Task: estimate the HSE result for N on O's site with added H near the interface of amorphous Al2O3 on amorphous In3GaZn2O8 (6.9 Å into the amorphous In3GaZn2O8 from interface 1) (remark: one site in one model; not checked against measurements).
Answer: E_b(H) referenced to H interstitial 5.3 Å inside a-In3GaZn2O8, bound > 0, E_F = E_C of a-In3GaZn2O8 0.20 eV